Relaxed structures from a DFT study of the gas-phase abstraction CoH(PF3)4 + CH3 → Co(PF3)4 + CH4

They can include metastable forms and fragments. Learned potentials proposed many of the starting structures.

A free molecule (1 Co, 12 F, 1 H and 4 P atoms, singlet), relaxed in ωB97X-D3(BJ):
18
pbc="F F F"
Co -0.083 -0.15 -0.097
F 1.663 -2.724 0.031
P 1.588 -1.259 -0.504
F 1.937 -1.564 -1.995
F 3.007 -0.784 -0.04
F -1.189 -2.328 1.833
P -1.343 -0.849 1.356
F -2.877 -0.883 1.064
F -1.405 -0.17 2.767
F -2.47 0.802 -1.854
P -0.924 0.882 -1.652
F -0.504 0.51 -3.11
F -0.769 2.437 -1.771
F -0.125 2.564 1.441
P 0.781 1.41 0.922
F 1.556 1.11 2.238
F 1.863 2.268 0.204
H -0.707 -1.273 -0.83

A free molecule (1 Co, 12 F and 4 P atoms, doublet), relaxed in ωB97X-D3(BJ):
17
pbc="F F F"
Co -0.006 0.024 0.346
F 0.903 -3.019 0.33
P 1.273 -1.572 0.794
F 1.574 -1.881 2.297
F 2.743 -1.566 0.26
F -2.739 -1.588 0.173
P -2.06 -0.259 0.64
F -2.612 -0.219 2.104
F -3.082 0.724 -0.019
F 2.165 2.312 -0.028
P 0.749 1.967 0.541
F 0.929 2.551 1.981
F -0.017 3.169 -0.102
F 0.948 -1.194 -2.434
P 0.034 -0.121 -1.754
F 0.484 1.114 -2.602
F -1.288 -0.442 -2.527

The reactants' complex (1 C, 1 Co, 12 F, 4 H and 4 P atoms, doublet), relaxed in ωB97X-D3(BJ):
22
pbc="F F F"
Co 0.452 -0.592 -0.181
F 1.894 -3.324 0.168
P 2.034 -1.872 -0.389
F 2.506 -2.247 -1.83
F 3.439 -1.54 0.22
F -0.923 -2.563 1.785
P -0.998 -1.132 1.161
F -2.486 -1.198 0.691
F -1.219 -0.334 2.492
F -1.61 0.38 -2.316
P -0.123 0.454 -1.845
F 0.538 0.076 -3.212
F 0.068 2.007 -1.943
F 0.586 2.163 1.313
P 1.386 0.902 0.876
F 2.028 0.551 2.251
F 2.607 1.619 0.226
H -0.185 -1.685 -0.946
C -2.478 2.064 0.365
H -3.201 1.449 -0.173
H -2.392 1.982 1.45
H -1.921 2.84 -0.164
